shorted metal-ferroelectric-metal structure of Pca2_1 Hf0.5Zr0.5O2(001) with W(110) as top and bottom electrodes, 8 cation planes thick, ordered alloy, bcc W strained to fit the film, abrupt single-domain model, polarization counted from cubic fluorite, with Mo in place of all the outermost cations and 1 O added for each outermost cation at its top interface, at the bottom electrode / PBEsol with a finer k-mesh on r²SCAN+rVV10 geometries (remark: the same calculation in r2SCAN+rVV10 missed its lab check; sensitive to spin; includes any change in the interface's bonding) / electron barrier with polarization pointing away from the electrode minus that with it pointing toward the electrode: -0.42 eV